Computed values

## zero-bias junction of w-Al0.67Sc0.33N(0001) with Ti-terminated TiN(111) on both sides, 8 cation planes thick, ordered alloy with zigzag chains of the rarer cation, rock-salt TiN strained to fit the film, abrupt single-domain model, polarized from bottom to top, with one added H atom in the layer of cation plane 7 from the bottom, one per 55 Å², neutral cell, planes counted from the interface that the polarization points away from
r²SCAN+rVV10 results
remark: not checked against measurements; the electrode is strained by up to 5.6%
change in band position relative to the Fermi level in cation plane 1 on introducing the defect: -0.04 eV
change in band position relative to the Fermi level in cation plane 2 on introducing the defect: -0.15 eV
change in band position relative to the Fermi level in cation plane 3 on introducing the defect: -0.28 eV
change in band position relative to the Fermi level in cation plane 4 on introducing the defect: -0.42 eV
change in band position relative to the Fermi level in cation plane 5 on introducing the defect: -0.52 eV
change in band position relative to the Fermi level in cation plane 6 on introducing the defect: -0.58 eV

## the reaction Ni(Me-amd)2(g) + Al(CH3)3(g) → NiAl(s) + CH3NC(CH3)NCH2(g) + CH3CHNCH3(g) + 3/2 C2H4(g) + HCN(g) + 5/2 H2(g), Me-amd: N,N'-dimethylacetamidinate
r²SCAN+rVV10//rev-vdW-DF2 results
remark: this method missed its lab check, putting depositions too far uphill
electronic energy of reaction: 3.12 eV
free energy of reaction, ΔGr, at 200 °C and a partial pressure of 1 bar for each gas: -0.55 eV
free energy of reaction, ΔGr, at 300 °C and a partial pressure of 1 bar for each gas: -1.19 eV
free energy of reaction, ΔGr, at 400 °C and a partial pressure of 1 bar for each gas: -1.82 eV

## Al-on-Zr substitutional defect near the amorphous ZrO2/amorphous Al2O3 heterointerface, site in the amorphous ZrO2 film, 1.3 Å off interface 1, CN = 7 (O)
HSE06 results
remark: one site in one model; shallow levels aren't counted
lowest-formation-energy charge state with the Fermi level at the valence band edge of amorphous ZrO2: 2 e
most stable charge state when EF lies at the CBM of a-ZrO2: -1 e

## gas-phase silylation Rh(acac)(cod) + SiHCl3 → Rh(SiCl3)(cod) + Hacac, Hacac: acetylacetone (enol), acac: acetylacetonate, cod: 1,5-cyclooctadiene
ωB97M-V//ωB97X-D3(BJ) results
transmission coefficient κ (Eckart tunneling, highest TS, 100 °C): 1
transmission coefficient κ (Eckart tunneling, highest TS, 200 °C): 1
transmission coefficient κ (Eckart tunneling, highest TS, 300 °C): 1
transmission coefficient κ (Eckart tunneling, highest TS, 400 °C): 1

## HfZrO4 (space group Pc), Sc on Hf's site next to a vacancy of O, polar orthorhombic phase, Hf and Zr in alternate (001) planes, charge +2, spin 1/2, on the O site with 2 Hf and 1 Zr at a mean 2.11 Å, about C1 symmetry, nucleus: O with 2 Zr at 2.02 to 2.30 Å and 1 Hf at 2.11 Å, 2.54 Å from the atom with the most spin
PBEsol on HSE06 geometries results
remark: the sign means little, as η is near 1
¹⁷O NQCC: 1.96 MHz

## aqueous-phase Sn–O bond cleavage of Sn(OH)3–OIn(OH)2(H2O) by the HF2⁻ anion (IGZO/ITO-type cluster model of an oxide of In, Ga, Zn or Sn), 3 added explicit waters, c(etchant) = 1 mol/L, via initial addition of the new group to the metal
ωB97M-V/SMD//B3LYP-D4 results
remark: this method missed its lab check; includes the metal's uptake of water; the metal may hold too few waters; forms with a further bridge, which can be much lower, were left out
relative Gibbs energy of the pre-reactive complex (25 °C, separated reactants as zero): -87.0 kJ/mol
Gibbs energy of activation Δ‡G for TS1 measured from the isolated reactants (formation of the Sn-F bond, 25 °C): -65.7 kJ/mol
G(first intermediate) − G(separated reactants) at 25 °C (intermediate with the bond intact and a new non-water group on the metal): -125.9 kJ/mol
Gibbs energy of the Sn–F bond-forming transition state (TS2) at 25 °C measured from the reactants at infinite separation: -86.5 kJ/mol
Gibbs free energy of the second intermediate (bond intact, new non-water ligand on the metal) relative to the separated reactants at 25 °C: -147.1 kJ/mol

## hafnium nitride (space group Fm-3m, cubic), vacancy-mediated migration of In, on the Hf sublattice, in a pair with one Hf vacancy
PBEsol on r²SCAN geometries results
remark: not checked against measurements; activation energies built on it missed their lab check
3D migration barrier: 4.71 eV
highest saddle-point energy for solute jumps, relative to the most stable solute–vacancy pair: 1.71 eV

## single Al adatom at a type-A step edge (square microfacet) of Au(111)
PBEsol results
remark: the same calculation in r2SCAN+rVV10 missed its lab check on metal adatoms; the adatom is metastable, as it's lower once it enters or rearranges the surface
atomic adsorption energy at the ascending step edge, relative to the free atom (negative if bound): -4.684 eV

## cleavage of bromine from surface-bound SiBrCH3, with SiCH3 and Br both staying adsorbed, on Mo5Si3(110) terminated by silicon
optB88-vdW//rev-vdW-DF2 results
remark: the same calculation in rev-vdW-DF2 missed its lab check
activation energy from the adsorbed reactant: 0.52 eV

## bare Al(111) surface, ordered monolayer of the phosphonic acid C11H26NO3P (R-PO(OH)2 → RPO3H* + ½ H2, R = 11-aminoundecyl), Γ = 4.84 molecules nm⁻², 1/cell
rev-vdW-DF2 results
number of gauche dihedrals in the tail chains: 0 per cell
mean number of adsorbate–substrate bonds: 2 per molecule
average O–Al bond length (molecule–surface): 1.96 Å

## bare Ir(111) surface, ordered monolayer of the phosphonic acid C11H25O4P (R-PO(OH)2 → RPO3H* + ½ H2, R = 11-hydroxyundecyl), Γ = 5.24 molecules nm⁻², 1/cell
rev-vdW-DF2 results
remark: this kind of calculation missed its lab check; such changes were mostly too negative
change in work function after coating (Δφ): -2.38 eV

## amorphous In-Zn oxide (In:Zn = 1:1), Zn atom (bonded to 5 O; 2.66 Å from the defect) at an O vacancy (charge 0; the missing O was bonded to 2 In and 2 Zn; nearest metals In at 1.4 Å, Zn at 1.7 Å, In at 2.6 Å, Zn at 2.7 Å and Zn at 3.0 Å)
HSE06 on r²SCAN geometries results
remark: such values missed their lab check; a learned potential made the glass; it may ionize in a larger cell; the sign means little, as η is near 1
⁶⁷Zn quadrupole coupling constant (C_Q): -15.4 MHz